Computed values

[hybrid DFT (HSE06)] tungsten sulfide WS2, V_S^0 defect in a sheet, 36-atom simulation cell: ionisation energy = 6.11 eV
[DFT (PBEsol)] FeAlF5 in Immm, (100) surface, 3.6 Å film: ionisation energy = 5.24 eV